Crystal & Space group & Case & Theory & Remark & Result \\
\hline
polar orthorhombic (Pca21) Hf0.5Zr0.5O2 with Ge on 6.25% of the cation sites & - & clamped to the polar phase's (001) plane at +1% biaxial strain, in its own lowest orientation, one quasi-random Hf15Zr15Ge2O64 cell & r2SCAN & not checked against measurements & shortest edge of the pseudocubic cell 5.009 Å; middle edge of the pseudocubic cell 5.079 Å; longest edge of the pseudocubic cell 5.355 Å \\
the reaction RuCp2* → Ru(cyclo[CCHCHCHCH])(Cp)* + H* on Al-terminated RuAl(100) precovered with 5.0 C2H5 per nm² & - & 1.61 nm² cell & harmonic transition-state theory on optB88-vdW//rev-vdW-DF2 & the same calculation in rev-vdW-DF2 missed its lab check on clean surfaces' barriers; may be too fast, as any rise to the separated fragments isn't counted & log10 of the forward rate constant in s⁻¹ (200 °C) -8.9; log10 of the forward rate constant in s⁻¹ (300 °C) -5.3; log10 of the forward rate constant in s⁻¹ (400 °C) -2.7; log10 of the reaction probability per collision from the gas (300 °C, if the layer doesn't block it) -16.3 \\
isolated neutral Rh–Pt atom pair & - & lowest electronic state found, spin-unrestricted & scalar-relativistic r²SCAN & - & expectation value of S² (0.4 Å apart) 8.76; expectation value of S² (0.45 Å apart) 4.02; expectation value of S² (0.5 Å apart) 0.75; expectation value of S² (0.6 Å apart) 3.76; expectation value of S² (0.7 Å apart) 3.76; expectation value of S² (0.8 Å apart) 3.76 \\
amorphous Al2O3 with 7.2 OH per nm² & - & reaction O-H* + Ru(EtCp)2 → O-Ru(EtCp)* + EtCpH (Ru(EtCp)2 = bis(ethylcyclopentadienyl)ruthenium) at a full inhibitor layer of (dimethylamino)trimethylsilane (bound by SiMe3(NMe2) + H* → SiC3H9* + C2H7N; 2.7 per nm²), 1.11 nm² cell & ωB97M-V//r²SCAN+rVV10 & not checked against measurements; a higher saddle may lie on the way; from a constrained structure, not a true saddle; one patch of a glass that a learned potential made; the slab has a lower form & transition-state energy (relative to the separated reactants) 2.70 eV; activation barrier (from the adsorbed state) 3.58 eV; shift of the transition-state energy by the inhibitor (inhibited less uninhibited surface, each at its best site) 1.67 eV \\
low-density a-InGaZnO4 (ρ = 5.53 g/cm³) & - & O atom (bonded to 2 Ga and 1 Zn; 2.42 Å from the defect) at an O vacancy (charge +2; the missing O was bonded to 2 Ga and 2 Zn; nearest metals Zn at 2.1 Å, Ga at 2.3 Å, Ga at 2.4 Å, Zn at 2.4 Å and Ga at 2.9 Å) & HSE06 on r²SCAN geometries & such values missed their lab check; a learned potential made the glass & quadrupole coupling C_Q of ¹⁷O 5.20 MHz \\
bare Cu(111) & - & reaction [C6H4S]H* + RuO4 → [C6H4S]ORuO2(OH)* at a full inhibitor layer of benzenethiol (bound by PhSH → C6H5S* + ½ H2; 5.4 per nm²), 1.48 nm² cell & r²SCAN+rVV10 & - & Bader charge of the reacting C atom at the transition state 0.06 e; Bader charge of the reacting H atom at the transition state 0.24 e \\
Pb2K & P63/mmc & r2SCAN structure & HSE06 & - & ballistic conductance per area (across the (0001) plane) 0.302 ×10¹⁵ S/m²; ballistic conductance per area (across the (10-10) plane) 0.317 ×10¹⁵ S/m²; ballistic conductance per area (across the (11-20) plane) 0.337 ×10¹⁵ S/m²; ballistic conductance per area (across the (10-11) plane) 0.338 ×10¹⁵ S/m² \\
transition state for diffusion of H into the stepped Mo(321) surface & - & the most weakly bound atom of an adsorbed layer of 10.8 H atoms/nm² (6 per cell), with the others left on the surface, between its most stable site up to 2.15 Å deep and that 2.15 to 4.3 Å deep & rev-vdW-DF2 & - & largest displacement of a host atom (in the cell, from all its H atoms together) 0.18 Å; strain energy of the host lattice (in the cell, from all its H atoms together) 0.55 eV \\
the gas-phase dissociative ionization e⁻ + PtI4 → PtI3⁺ (rearranged) + I + 2 e⁻ & - & - & ωB97M-V//ωB97X-D3(BJ) & not checked against measurements; a ground state's spin is unsure & thermochemical threshold energy at 0 K 9.62 eV \\
Al-doped anatase TiO2 with 4 Al substituting for Ti and 2 oxygen vacancies per 12 formula units & - & lowest arrangement found, stress-free, space group C2/c, the ideal anatase cell's axes a ≤ b & LDA & the same calculation in r2SCAN+rVV10 missed its lab check & soft-mode frequency along a 212 cm-1; soft-mode frequency along b 317 cm-1; soft-mode frequency along c 355 cm-1; soft-mode share of the ionic permittivity along a 0.19; soft-mode share of the ionic permittivity along b 0.29; soft-mode share of the ionic permittivity along c 0.13 \\
Ir3LuB2 & P6/mmm & - & LAK & not checked against measurements; the lattice has imaginary phonons at 295 K in one or more functionals & Fermi surface area summed over both spins 18.5 Å⁻²; mean Fermi velocity 6.05 ×10⁵ m/s; density of states at the Fermi level 0.274 states/(eV atom) \\
Si2N2O & Cmc21 & nitrogen antisite on the oxygen site paired with a vacancy on the oxygen sublattice, charge +2, spin 1/2, about Cs symmetry & r²SCAN on HSE06 geometries & - & net spin on all the N atoms 0.99 electrons; net spin on all the O atoms 0.01 electrons; net spin on all the Si atoms 0.00 electrons \\
zinc-blende GaAs & F-43m & N on As's site next to a vacancy of As, charge 0, spin 1/2, about C1 symmetry, nucleus: As with 4 Ga at 2.44 to 2.56 Å, 2.56 Å from the atom with the most spin & PBEsol on HSE06 geometries & this charge is never the stable one; the isotropic part lacks core polarization; in a test radical the isotropic part was over 25% off the all-electron value & isotropic ⁷⁵As hyperfine coupling a 159 MHz; axial ⁷⁵As hyperfine coupling b (A∥ = a + 2b) 21.1 MHz \\
gas-phase reaction Ir(dmap)3 → Ir(dmap)2 + dmap & - & dmap: 1-dimethylamino-2-propoxo & a collision-limit estimate on r²SCAN-D4//PBE0-D3(BJ) & not checked against measurements; the functionals disagree widely & log10 of an upper bound on the high-pressure rate constant in s⁻¹ (200 °C) 2.7; log10 of an upper bound on the high-pressure rate constant in s⁻¹ (300 °C) 6.2; log10 of an upper bound on the high-pressure rate constant in s⁻¹ (400 °C) 8.7 \\
Si3N4 (amorphous, 4.3 NH2 + 4.3 NH per nm²) & - & surface N atom (bonded to 2 H and Si, and to Hf of the adsorbate; 0.1 Å above the adsorbate-free surface's top heavy atom) beside intact adsorbed HfCl4, coverage 0.86 per nm² & r²SCAN+rVV10 & one small patch, and a learned potential made the glass; the surface is metastable, as it has a lower form & bond length N-H 1.02 Å; bond length N-Si 1.78 Å; bond length N-Hf (to the adsorbate) 2.36 Å \\
parallel bilayer of GaSe-type AlTe on InSe sliding from AbbA BccB to AbbA CaaC stacking & - & sites lettered from the bottom, anions in capitals, strained to a common lattice & LDA & not checked against measurements; the LDA lacks long-range dispersion & interlayer binding energy (in AbbA BccB stacking) 10.11 meV/Å² \\
diamond cubic Si & Fd-3m & Zr migration by the interstitial mechanism, path: the lowest for long-range travel, charge +1 & HSE06 & a change of spin could lower the barrier; the same calculation in r2SCAN missed its lab check & migration volume (positive if pressure raises the barrier) 8.4 Å³; slope of the migration barrier with tensile biaxial strain in the (001) plane (minimum over orientations) -68 meV/%; slope of the migration barrier with tensile biaxial strain in the (001) plane (maximum over orientations) -63 meV/%; slope of the migration barrier with tensile strain under uniaxial stress along [110] (minimum over orientations) -99 meV/%; slope of the migration barrier with tensile strain under uniaxial stress along [110] (maximum over orientations) 36 meV/% \\
formation of MoO2* and NH* from MoO2(NH)* on the Mo/N-terminated (001) facet of β-phase Mo2N & - & - & harmonic transition-state theory on rev-vdW-DF2 & this method missed its lab check on barriers & log10 of the forward rate constant in s⁻¹ (200 °C) 3.0; log10 of the forward rate constant in s⁻¹ (300 °C) 4.7; log10 of the forward rate constant in s⁻¹ (400 °C) 6.0; log10 of the backward rate constant in s⁻¹ (300 °C, per site at unit coverages) 0.9 \\
amorphous SiO2 with 4.1×10¹⁴ OH/cm² & - & dicarbonyl(methylcyclopentadienyl)(nitrosyl)molybdenum adsorbed, 1.45 nm² cell, gas at 10 Pa & transition-state theory on optB88-vdW//r²SCAN+rVV10 & not checked against measurements; one patch of a glass that a learned potential made; the slab has a lower form & log10 of the equilibrium fractional coverage by the intact molecule, ignoring reactions (250 °C) -2.6 \\
gas-phase reaction Si(CH3)3(OC(CH3)(CHC(CH3)(O))) → Si(CH3)3(OC(CH2)(CHC(CH3)(O))) + H & - & - & CCSD(T)//PBE0-D3(BJ) & not checked against measurements & reaction enthalpy at 298 K 370.5 kJ/mol \\
OH-covered m-ZrO2(-111) with 4.5 nm⁻² bridge-bonded OH, after one-for-one F-for-OH exchange of 1.5 OH nm⁻² & - & reaction OH(surface) + 1/2 F2(g) → F(surface) + 1/2 O2(g) + 1/2 H2(g), 1.33 nm² cell & RPBE//r²SCAN+rVV10 & not checked against measurements & mean reaction energy (from zero up to this coverage) -0.95 eV \\
surface step CH3C(O)CHCHCHC* + O* → CH2C(O)CHCHCHC* + OH* on the (211) face of rhodium & - & - & harmonic transition-state theory on optB88-vdW//rev-vdW-DF2 & the same calculation in rev-vdW-DF2 missed its lab check on barriers; the barrier may be too low, as DFT didn't follow the whole path & log10 of the forward rate constant in s⁻¹ (200 °C, per site at unit coverages) -0.5; log10 of the forward rate constant in s⁻¹ (300 °C, per site at unit coverages) 1.8; log10 of the forward rate constant in s⁻¹ (400 °C, per site at unit coverages) 3.3; log10 of the backward rate constant in s⁻¹ (300 °C, per site at unit coverages) 2.1 \\
polar o-HfO2 with 6.25% of the cations replaced by Cr and 1.56% of the O sites left vacant as compensation & - & stress-free, one quasi-random Hf30Cr2O63 cell, single domain, axis 1 the long one and 3 along the polarization as counted from fluorite & LDA & not checked against measurements & elastic constant C11 397 GPa; elastic constant C22 402 GPa; elastic constant C33 382 GPa; elastic constant C23 138 GPa; elastic constant C13 130 GPa; elastic constant C12 164 GPa \\
bare Pnma-NiSi(010) (shortest cell edge along b) & - & Cr atom (in C5CrO5; bonded to 5 C, and to Si and Ni of the surface) of reacted Cr(CO)6 (split into C5CrO5 (on Ni and Si) and CO (on Ni)), coverage 0.89 per nm² & RPBE ΔSCF on r²SCAN+rVV10 geometries & its lab check passed, but had no case like this; the thin slab distorts; the surface is metastable, as it has a lower form; its calibration, in a metal, may not carry over; other products may be lower; less sure for a transition metal in a compound & core-level Cr 2p3/2 binding energy (from the Fermi level, calibrated to one measured line) 574.62 eV \\
Ru & P63/mmc & free-standing 1.71 nm thick (0001) film, 8 atomic layers, with 7.9 N atoms/nm² adsorbed in an ordered layer on the top face, 300 K, current along [11-20] & r2SCAN & not checked against measurements & ballistic conductance per width 25.6 G₀/nm; ballistic conductance per cross-sectional area 1.16 ×10¹⁵ S/m²; ratio to the bulk's ballistic conductance per area 0.797; ratio to the bulk's conductivity (at the same constant relaxation time) 0.550; ratio to the clean film's ballistic conductance (along the same crystal direction) 0.768 \\
Nb2N & P-31m & vacancy-mediated migration of silver, on Nb's site, paired with a vacancy of Nb & r2SCAN & - & Bader charge of Ag (in the lowest state) -0.18 e; magnetic moment of Ag (in the lowest state) 0.0 μB; relaxation volume (in the lowest state) -2.6 Å³; shortest Ag-N distance (in the lowest state) 2.33 Å; shortest Ag-Nb distance (in the lowest state) 2.83 Å \\
wurtzite AlN with Mg on 16.7% of the cation sites and Zr on 16.7% of the cation sites & - & (0001) film at -2% biaxial strain, one quasi-random Al32Mg8Zr8N48 cell & LDA & not checked against measurements & lattice constant a 3.162 Å; lattice constant c 5.093 Å \\
gaseous AsI2⁻ & - & singlet, anion of: arsenic diiodide & ωB97X-D3(BJ) & a ground state's spin is unsure & As-I distance (center to ligand) 2.582 Å; I-As-I angle 98 degrees \\
GaSb & F-43m & C on Sb's site at the intrinsic stacking fault on (111), charge -1 & r2SCAN & - & Bader charge of C (on the site nearest the fault plane) -1.39 e; distance from C to its nearest atom (on the site nearest the fault plane) 2.069 Å; Bader charge of C (far from the fault) -1.38 e; distance from C to its nearest atom (far from the fault) 2.071 Å \\
dissociative electron attachment to gas-phase CrF4 yielding F⁻ and CrF3 & - & - & PBE0-D3(BJ)//ωB97X-D3(BJ) & not checked against measurements & thermochemical threshold energy at 0 K 0.45 eV \\
isolated slab with 3 metal-atom layers built from bulk P42/nmc Hf0.5Zr0.5O2 in the (100) orientation & - & indexed on a 3.6 × 3.6 × 5.2 Å cell, Hf and Zr in alternate planes, bare & r²SCAN+rVV10 & not checked against measurements; the film left that phase as it relaxed, and what it became depends on the search & mean cation Bader charge in cation layer 1 (counted from the face with the higher vacuum level) 2.59 e; mean cation Bader charge in cation layer 2 (counted from the face with the higher vacuum level) 2.64 e; mean cation Bader charge in cation layer 3 (counted from the face with the higher vacuum level) 2.59 e \\
Hf2Si2O5N2 glass & - & reaction Hf-N + H2O → Hf-OH + H-N of one molecule with one Hf-N bond, at one 2.08 Å bond picked as typical, with the attacked Hf bonded to 5 O and 2 N, and the leaving N to 1 Si and 2 Hf at angles of 106° and 122° to the bond, before the molecule comes & r²SCAN+rVV10 & a learned potential made the glass & Bader charge of the attacked Hf 2.56 e; Bader charge of the leaving N -1.93 e \\